## α-cristobalite SiO2(101) with 4.9 single silanols per nm², surface O atom (bonded to H and Si, and to Mo of the adsorbate; donating an H bond to O; 0.3 Å below the adsorbate-free surface's top heavy atom) beside the adsorbed product of the step Mo(CO)6 → Mo(CO)5* + CO, coverage 0.61 per nm²
PBEsol ΔSCF on r2SCAN+rVV10 geometries results
remark: its lab check passed, but had no case like this; the product may have lower forms
O 1s binding energy (referenced to the vacuum level of the adsorbate-free surface, calibrated to one measured line): 538.79 eV
binding energy offset of the oxygen 1s photoemission peak from the substrate's own peak: 0.85 eV